Computed values

compound, case, method, remark, "min. d(Cl–Ir), adsorbate Cl to surface Ir [Å]", "min. d(Ge–O), adsorbate Ge to surface O [Å]", largest-magnitude change in Ge-Cl bond length on adsorption (signed) [Å]
"GeCl4 on p(2×2)-O/Ir(111), 0.25 ML O in fcc hollows", "coverage 0.98 per nm², intact", r2SCAN+rVV10, "at best metastable, as a reacted form is lower in r2SCAN+rVV10", 2.40, 1.93, 0.347